Calculated properties

According to revTPSS, 1T-palladium diselenide (+1.2% strain applied along the [0001] axis) has a N(E) within ~0.2 eV of E$_{F}$ of 0.400 states/eV per atom, an avg. Fermi velocity v$_{F}$ of 5.356 10⁵ m/s, a strain energy of 0.258 meV/atom and a uniaxial stress (tension positive) of 0.471 GPa.

At the HSE06 level, K$_{2}$Mg$_{2}$SbBi (I$\bar{4}$m2, no. 119) shows a volume of 32.9 Å³ per atom.

According to r2SCAN, ZnGa$_{3}$ (P4/mmm, no. 123) (+1% strain applied along the [110] axis) has a N(E) within ~0.2 eV of E$_{F}$ of 0.371 states/eV per atom, an avg. Fermi velocity v$_{F}$ of 12.63 10⁵ m/s and a uniaxial stress (tension positive) of 0.878 GPa.

At the LAK level, TiCo4Al3 (I4/mmm) (at 9 GPa) shows a net magnetic moment μ of 0.16 μ_B/atom.